crystal	space group	case	functional	result
AlGaY₄Si₆	P-6m2, #187	-	isotropic Eliashberg theory in r²SCAN	isotropic Eliashberg T_c 7.4 K
Ga₃CuP₂S₂	Pmn2₁, #31	temperature: 300	r²SCAN	phonon thermal conductivity κ_ph in the direction where it is highest, from the Boltzmann equation with r2SCAN at 300 K 15.77 W/(m·K); lowest directional κ_L at 300 K (r2SCAN, phonon BTE) 13.84 W/(m·K); highest-to-lowest directional ratio of lattice thermal conductivity κ_l at 300 K obtained by solving the BTE with r2SCAN force constants 1.14; average lattice thermal conductivity κ_L at 300 K without isotope scattering (Boltzmann transport equation, r2SCAN) 14.95 W/(m·K); r2SCAN Boltzmann-equation mean phonon linewidth relative to frequency at 300 K 1.6 %; fraction of the phonon thermal conductivity carried by interband tunneling at 300 K (r2SCAN BTE) 1 %
Pb₃TlS₄	Fm-3m, #225	-	r²SCAN	E_f -0.57 eV atom⁻¹
Pd₆Y₂B	P4/mmm, #123	-	r²SCAN, from the Fermi surface	mean plasma frequency 3.05 eV
Au₅Mg₄LiGe₅	I-4, #82	-	r²SCAN	E_f -0.34 eV atom⁻¹
MoHg₂O₄	Pnna, #52	ISPIN = 1	r²SCAN+rVV10	volume per atom 18.1 Å³ per atom
Be₅Pd₂Y	C2/m, #12	-	r²SCAN	volume per atom 12.4 Å³ per atom
RuCeN₂H	P4/mmm, #123	-	r²SCAN	computed electronic band gap 0.00 eV